Simulation summary

Crystal; Symmetry; Theory; Average distance from the Ge site to its 6 nearest neighbors [Å]
ZrGe3O8; Cm, no. 8; PBEsol; 1.917
Ta2TiVGe4; P2/m, no. 10; PBEsol; 2.565
HfGeN2; C2/m; r2SCAN; 2.514
MgGeC2N4; C2/m, no. 12; PBE; 2.389
GeZn6O7; C2/m, no. 12; PBE; 2.320
Ge2Sn2S3Se; Cm, no. 8; PBEsol; 2.738
Ge3SiO8; P2/m, no. 10; PBEsol; 1.888